According to CHGNet 0.3.0 (machine-learned potential), wurtzite LiF (ε_biax = +2% in the (11-20) plane, all other strains zero) has a strain energy per atom of 1.954 meV atom⁻¹ and a half-trace of the in-plane stress tensor (compression negative) of 1.413 GPa.